Crystal & Symmetry & System & Functional & Remark & Result \\
\hline
OH-terminated amorphous SiO$_2$ (4.1 OH nm⁻²) & - & (cyclopentadienyl)tris(dimethylamido)hafnium adsorbed on a full inhibitor layer of bis(dimethylamino)dimethylsilane (bound by SiMe2(NMe2)2 + H* → SiC4H12N* + C2H7N; 2.1 per nm²), 1.45 nm² cell, gas at 10 Pa & transition-state theory on r2SCAN+rVV10 & not checked against measurements; one patch of a glass that a learned potential made; the slab has a lower form; with estimated vibrations & log10 of the fractional coverage of physisorbed or chemisorbed intact molecules in equilibrium with the gas at 250 °C, not counting reactions -8.5 \\
CH3C(CH)N adsorbed on Cu(111) & - & - & optB88-vdW//rev-vdW-DF2 & the same calculation in rev-vdW-DF2 missed its lab check & ΔE$_f$ (vs. CH$_4$(g), NH$_3$(g), H$_2$(g)) 4.45 eV \\
the reaction Ru(CH2CHCHCH2)(CO)3* → Ru(CH2CHCHCH)(CO)3* + H* on Ru(0001) & - & - & r2SCAN+rVV10//rev-vdW-DF2 & this method puts whole depositions too far uphill & ΔE of reaction with adsorbates at infinite separation -0.36 eV \\
orthorhombic Ni$_2$Si(110) surface & Pnma & outer planes as cut: Ni/Ni/Ni/Si at depths of 0.0/0.2/0.6/0.8 Å, axes: 5.0 × 3.7 × 7.0 Å & rev-vdW-DF2 & not checked against measurements & surface energy σ (at mid-range chemical potentials) 2.41 J m-2; surface energy σ (Si-poor limit) 2.33 J m-2; surface energy σ (Si-rich limit) 2.49 J m-2 \\
amorphous ternary oxide containing gallium and zinc in a mole ratio of 1 to 5 & - & Zn atom (with a share of the trapped electrons; neighbours O at 1.88 and 2.07 Å; nearest metal Zn at 2.54 Å; 4.51 Å from the defect) at interstitial H (charge -1; as a hydroxyl; nearest metals Zn at 2.4 Å, Zn at 2.4 Å, Zn at 2.6 Å, Zn at 2.6 Å and Zn at 3.3 Å) & r2SCAN ΔSCF & not checked against measurements; a learned potential made the glass; it may ionize in a larger cell; metals trap two of the electrons, and in HSE06 such forms are almost never as stable as charge +1; includes a lasting rearrangement of the glass; without the cell's charged background, about 0.2 eV higher per unit of positive charge & Zn 2p BE shift vs. mean Zn BE of the defect-free film 0.23 eV \\
CCN* dissociation into CN* and C* on Rh(211) & - & - & optB88-vdW//rev-vdW-DF2 & not checked against measurements & ΔE of reaction with adsorbates at infinite separation -0.97 eV \\
hydroxylated monoclinic HfO2(-111), with 2.3 terminal OH and 2.3 bridging OH per nm² & - & surface Hf atom (bonded to 6 O and H; 1.6 Å below the adsorbate-free surface's top heavy atom; one of 2 alike) beside intact adsorbed SiH4, coverage 0.76 per nm² & HSE06 ΔSCF on r2SCAN+rVV10 geometries & its lab check passed, but had no case like this; its calibration, in a metal, may not carry over; less sure for a transition metal in a compound & binding energy E$_b$ of the hafnium 4f7/2 level with respect to the vacuum level of the surface without adsorbates (calibrated to one measured line) 21.37 eV \\
H transfer from adsorbed CH$_2$CH to the Ni/Si-terminated NiSi(010) surface (unit cell with b < a < c) to give C$_2$H$_2$* and H* & - & - & optB88-vdW//rev-vdW-DF2 & the same calculation in rev-vdW-DF2 missed its lab check & intrinsic activation energy of the surface step, from the adsorbed reactant 0.77 eV \\
amorphous InGaZnO4 & - & O atom (bonded to 1 In, 1 Ga and 2 Zn; 3.26 Å from the defect) at an O vacancy holding one H (charge +1; as H on metal; the missing O was bonded to 2 In, 1 Ga and 1 Zn; nearest metals Ga at 2.0 Å, In at 2.3 Å, Zn at 2.3 Å, In at 2.4 Å and Zn at 3.3 Å) & LAK on r2SCAN geometries & such values missed their lab check; a learned potential made the glass & C_Q (e²qQ/h) of ¹⁷O -2.24 MHz \\
ZnEt2 adsorbed on bare Si0.5Ge0.5(100), with buckled dimers (p(2×2)) & - & coverage 0.82 per nm², intact & HSE06-D3//r2SCAN+rVV10 & the same calculation in r2SCAN+rVV10 missed its lab check; one random arrangement of the alloy; at best metastable, as a reacted form is lower in r2SCAN+rVV10 & E$_{slab}$+ads − E$_{slab}$ − E$_{ads}$,free -0.95 eV \\
Mg-doped Pbcn HfO$_2$ (3.12 cat.% Mg) with compensating O vacancies on 1.56% of O sites & - & stress-free, one quasi-random Hf31MgO63 cell & r2SCAN+rVV10 & not checked against measurements & energy relative to the polar orthorhombic Pca2_1 phase 78.8 meV per formula unit \\
amorphous Al2O3 with 7.2 F per nm² & - & reaction Al(NH3)* + 3 F* → Al vacancy + AlF3(NH3)(g) at a top Al atom (originally bonded to 2 O and 2 F), 1.11 nm² cell & ωB97M-V//r2SCAN+rVV10 & not checked against measurements; a state may be metastable; one patch of a glass that a learned potential made; the surface is metastable, as it has a lower form & E$_{des}$ of the etch product 2.57 eV \\
gas-phase reaction RhCl(CO)$_2$ + HCOOH → Rh(HCOO)(CO)$_2$ + HCl & - & - & transition-state theory with Eckart tunneling on ωB97M-V//ωB97X-D3(BJ) & this method missed its lab check on rates; overstated, as the saddle lies below the reactants & base-10 logarithm of the limiting high-pressure rate constant k$_∞$ in cm³ molecule⁻¹ s⁻¹ at 100 °C -11.0; base-10 logarithm of the limiting high-pressure rate constant k$_∞$ in cm³ molecule⁻¹ s⁻¹ at 200 °C -11.9; base-10 logarithm of the limiting high-pressure rate constant k$_∞$ in cm³ molecule⁻¹ s⁻¹ at 300 °C -12.4; base-10 logarithm of the limiting high-pressure rate constant k$_∞$ in cm³ molecule⁻¹ s⁻¹ at 400 °C -12.8 \\
3C-SiC & F-43m & vacancy of C, in its lowest form at each charge & DD-r2SCAN & not checked against measurements & V$_{rel}$ (q = +2, E$_F$ = VBM) -0.4 Å³; charge-state +2 relaxation volume, Fermi level pinned to the conduction band edge -1.0 Å³; linear strain dependence of the formation energy under in-plane biaxial tension on (001), defect charge +2, Fermi level pinned at the valence band edge 7 meV/%; dE^f/dε under [110] uniaxial tension, charge state +2, E$_F$ = E$_V$ 4 meV/% \\
amorphous mixed oxide of indium, gallium and zinc in the atomic proportions 5:1:6 & - & Zn atom (bonded to 5 O; 3.98 Å from the defect) at an O vacancy (charge +2; the missing O was bonded to 2 In and 2 Zn; nearest metals Zn at 2.3 Å, In at 2.4 Å, Zn at 2.5 Å, In at 2.6 Å and Zn at 3.0 Å) & DFT (r2SCAN) & not checked against measurements; a learned potential made the glass; without the cell's charged background, about 0.2 eV higher per unit of positive charge; with the core hole its sign may differ & initial-state Zn 1s core-level shift (CLS) from the mean Zn binding energy in the defect-free film -0.07 eV; ΔE$_B$(Zn 1s, initial state) with respect to the same site in the defect-free cell -0.03 eV \\
amorphous mixed oxide of indium, gallium and zinc in the atomic proportions 1:2:1 & - & O atom (bonded to 2 Ga and 1 Zn; 3.30 Å from the defect) at an O vacancy (charge 0; the missing O was bonded to 3 Ga; nearest metals Ga at 1.5 Å, Ga at 1.7 Å, Ga at 2.6 Å, Ga at 3.4 Å and Zn at 3.4 Å) & HSE06 on r2SCAN geometries & such values missed their lab check; a learned potential made the glass & C_Q (e²qQ/h) of ¹⁷O 3.45 MHz \\
monoclinic Al$_3$N$_4$Y & Cm & B-for-N substitution (BN), an ordered alloy, on the 2a site with 2 Al + 2 Y neighbours at a mean 1.99 Å & r2SCAN with HSE06 band edges & the host's gap may be too narrow & (+1/+2) level relative to the valence band maximum 2.35 eV; (+1/+2) level's depth below the conduction band minimum 1.36 eV; (0/+1) level relative to the valence band maximum 2.63 eV; (0/+1) level's depth below the conduction band minimum 1.08 eV; (-1/0) level relative to the valence band maximum 3.53 eV; (-1/0) level's depth below the conduction band minimum 0.18 eV \\
cubic NTi & Fm$\bar{3}$m & close-packed step with a square microfacet (A-step) on the N termination of the (111) surface, unreconstructed, one layer high, from the vicinal (112) surface with terraces 6.9 Å wide, lowest-energy edge termination in PBEsol at midway chemical potentials, whose least coordinated atom is N with 3 neighbours, with 0.33 fewer N atoms per period than the crystal and its terraces would have & LDA on rescaled PBEsol geometries & such dipoles came out smaller than the few measured ones & step dipole per period along the edge (positive values lower the work function) 0.965 D \\
hexagonal Ni$_3$Sn & - & (0001) top surface, current in that plane and perpendicular to [11-20], single crystal with fully diffuse surfaces & r2SCAN + a Boltzmann size-effect model & not checked against measurements; its bulk resistivity comes from a calculation that missed its lab check & electrical resistivity at T = 295 K for a square cross-section interconnect line with 5 nm width 66.3 μΩ cm; electrical resistivity at T = 295 K for a square cross-section interconnect line with 10 nm width 41.4 μΩ cm; electrical resistivity at T = 295 K for a square cross-section interconnect line with 20 nm width 28.8 μΩ cm \\
(110) surface of molybdenum with a 2×1 superstructure of oxygen in threefold hollows at half-monolayer coverage & - & C atom (in C2H5; bonded to 3 H and C) of reacted AlEt3 (split into C4H10Al (on O) and C2H5 (on Mo)), coverage 0.89 per nm² & PBEsol ΔSCF on r2SCAN+rVV10 geometries & not checked against measurements; other products may be lower & core-level C 1s binding-energy shift (relative to C bonded to 3 H and C in gaseous AlEt3, after adding the adsorbate-free surface's work function) -1.04 eV \\
Si substituting for Sc at the Σ3 (112)[1-10] symmetric tilt grain boundary in L12 Al3Sc & - & 0.61 solute atoms per nm² & DFT (r2SCAN) & not checked against measurements & lowest segregation energy relative to the same kind of site in bulk Al$_3$Sc (negative if bound) -2.17 eV \\
interstitial B at the metastable form of the coincidence interface of Al-terminated θ-CuAl2(001) with N-terminated WC-type TaN(0001) & - & one solute atom per 1.08 nm², matched at 3:15 surface cells, rotated by 15°, TaN strained by 0.1% and -3.7% & DFT (r2SCAN) & this method missed its lab check; an idealized interface, with no sites tried inside the TaN; the clean interface may be only metastable; a lower structure may exist; the fracture surfaces are metastable; the conductor would break within itself first & change in Griffith work of interfacial separation per solute atom (Rice-Wang, negative if embrittling), solute on the TaN fracture surface -2.53 eV; ΔW$_{sep}$ (solute on the TaN fracture surface) -0.38 J m-2 \\
gas-phase reaction Al(N(CH3)2)2Br → Al(N(CH3)2)2 + Br & - & - & r2SCAN+rVV10//PBE0-D3(BJ) & not checked against measurements & molar enthalpy of reaction at 298 K 431.8 kJ mol⁻¹ \\
reaction Ir(hfac)* → Ir(CF3C(O)CC(CF3)O)* + H* on Ir(211) & - & hfac: hexafluoroacetylacetonate & harmonic transition-state theory on rev-vdW-DF2 & this method missed its lab check on barriers & log10(k$_1$/s⁻¹), forward step, T = 200 °C 7.9; log10(k$_1$/s⁻¹), forward step, T = 300 °C 8.9; log10(k$_1$/s⁻¹), forward step, T = 400 °C 9.6; base-10 logarithm of the per-site reverse rate constant in s⁻¹ at 300 °C and unit coverages 5.5 \\
Cd on In's site in free-standing monolayer InSe & - & - & hybrid DFT (HSE06) & such sites, shapes and spins missed their lab check & total spin magnetization for charge state +1 0.0 μ_B; d$_{min}$(Cd–Se) in charge state +1 2.56 Å; Bader net charge on cadmium in charge state +1 0.76 e; total spin magnetization for charge state 0 1 μ_B; d$_{min}$(Cd–Se) in charge state 0 2.62 Å; Bader net charge on cadmium in charge state 0 0.61 e \\
c-In$_2$O$_3$ & - & N-for-O substitution (NO) & r2SCAN with HSE06 band edges & this method missed its lab check on levels & zero-phonon energy for hole capture at a centre of charge -1 2.04 eV; relaxation energy for hole capture in charge state -1 0.76 eV; ⟨ħω⟩ (h⁺ capture, initial q = -1) 44 meV; lower bound on the HR factor for hole capture at charge -1 17.1; classical barrier for nonradiative hole capture in charge state -1 0.54 eV; photoluminescence linewidth at room temperature for recombination of a valence-band hole with the defect in charge state -1 0.52 eV \\
uncharged aqueous species [Ag(NH$_2$OH)(OH)] & - & linear, singlet, ligand bound by 1 amine N, protonated at O on N; ligand, in any protonation state: hydroxylamine & ωB97M-V/SMD//B3LYP-D4 with no outer waters & - & ε$_{HOMO}$ -9.378 eV; LUMO level (possibly a diffuse orbital) 0.753 eV; solvation energy from a continuum solvent model -106.0 kJ mol⁻¹; magnitude of the dipole moment 8.60 D \\
a-SiOCN containing 11 at.% H (Si$_{40}$O$_{40}$N$_{18}$C$_{10}$H$_{14}$ cell) & - & reaction Si-O + NH3 → Si-NH2 + H-O of one molecule with one Si-O bond, at one 1.63 Å bond picked as typical, with the attacked Si bonded to 1 O, 2 N and 1 C, and the leaving O to 2 Si at an angle of 114° to the bond, in the product & r2SCAN+rVV10 & the glass is a bond-switching model & Si···O separation of the attacked centre and the leaving atom 2.96 Å; Si–N distance (attacked atom to the molecule's N) 1.71 Å; r(N_mol···H_transferred) 2.37 Å; O···H distance (leaving atom to transferred atom) 0.98 Å \\
amorphous In-Ga oxide (In:Ga = 3:1) & - & O atom (bonded to 1 In and 2 Ga at 1.81 to 2.14 Å), defect-free, quenched sample 3 & r2SCAN with semicore states & such values missed their lab check; a learned potential made the glass & C_Q (e²qQ/h) of ¹⁷O 4.06 MHz \\
gas-phase reaction WCl5 + Si(NH2)4 → W(NH2)Cl4 + SiCl(NH2)3 & - & second reactant: a molecular model of an amino group; surface modeled: silicon nitride & transition-state theory with Eckart tunneling on ωB97M-V//ωB97X-D3(BJ) & not checked against measurements; another of the model's groups binds in the highest saddle, which may lie too low; overstated, as the saddle lies below the reactants; strong spin-orbit coupling is left out & base-10 logarithm of the limiting high-pressure rate constant k$_∞$ in cm³ molecule⁻¹ s⁻¹ at 100 °C -13.1; base-10 logarithm of the limiting high-pressure rate constant k$_∞$ in cm³ molecule⁻¹ s⁻¹ at 200 °C -13.8; base-10 logarithm of the limiting high-pressure rate constant k$_∞$ in cm³ molecule⁻¹ s⁻¹ at 300 °C -14.3; base-10 logarithm of the limiting high-pressure rate constant k$_∞$ in cm³ molecule⁻¹ s⁻¹ at 400 °C -14.6 \\
dissociation of CH$_2$NH$_2$* into CHNH$_2$* and H* on N-terminated ε-TaN(10$\bar{1}$1) & - & - & rev-vdW-DF2 & not checked against measurements & ΔE of reaction with adsorbates at infinite separation -0.55 eV \\
gaseous GaCl2(OtBu)⁻ & - & doublet, anion of: (tert-butoxo)dichlorogallium & ωB97X-D3(BJ) & - & ZPE 3.480 eV \\